DFT results

Task: estimate the ωB97M-V//ωB97X-D3(BJ) result for the gas-phase EI fragmentation TaCl$_2$(OH) + e⁻ → [TaCl(OH)]⁺ + Cl + 2e⁻ (remark: not checked against measurements; a ground state's spin is unsure; spin-contaminated).
Answer: reaction threshold energy from thermochemistry at 0 K 12.26 eV

Q: What does PBE0-D3(BJ)//ωB97X-D3(BJ) give for gas-phase SH⁺ formation via e⁻ + Al(SH)$_2$ → Al(SH) + SH⁺ + 2e⁻ (remark: not checked against measurements)?
A: The reaction threshold energy from thermochemistry at 0 K is 12.77 eV.

Q: What does B2GP-PLYP-D3(BJ)//ωB97X-D3(BJ) give for the gas-phase ion-pair formation e⁻ + Si(nBu)F3 → Si(nBu)F2⁺ + F⁻ + e⁻ (remark: not checked against measurements)?
A: The reaction threshold energy from thermochemistry at 0 K is 10.62 eV.

Q: What does PBE0-D3(BJ)//ωB97X-D3(BJ) give for the gas-phase dissociative electron attachment e⁻ + VMe3 → VMe2 + CH3⁻ (remark: not checked against measurements)?
A: The reaction threshold energy from thermochemistry at 0 K is 2.31 eV.

Q: What does PBE0-D3(BJ)//ωB97X-D3(BJ) give for the gas-phase dissociative ionization e⁻ + Si2HCl5 → Si(SiCl3)Cl2 + H⁺ + 2 e⁻ (parent molecule: pentachlorodisilane) (remark: not checked against measurements)?
A: The reaction threshold energy from thermochemistry at 0 K is 17.16 eV.

Task: estimate the B2GP-PLYP-D3(BJ)//ωB97X-D3(BJ) result for the gas-phase dissociative ionization e⁻ + MoCl4(OH) → MoCl3(OH) + Cl⁺ + 2 e⁻ (remark: not checked against measurements).
Answer: reaction threshold energy from thermochemistry at 0 K 15.24 eV

Task: estimate the r2SCAN-D4//ωB97X-D3(BJ) result for the gas-phase dissociative electron attachment e⁻ + CH2(SiMe3)2 → (CH3)2SiCH2Si(CH3)3⁻ + CH3 (parent molecule: bis(trimethylsilyl)methane) (remark: not checked against measurements).
Answer: reaction threshold energy from thermochemistry at 0 K 2.74 eV

Q: What does ωB97M-V//ωB97X-D3(BJ) give for the gas-phase dissociative electron attachment e⁻ + Mo(NtBu)(NMe2)2 → Mo(NtBu)(NMe2) + NMe2⁻ (remark: not checked against measurements; a ground state's spin is unsure)?
A: The reaction threshold energy from thermochemistry at 0 K is 2.65 eV.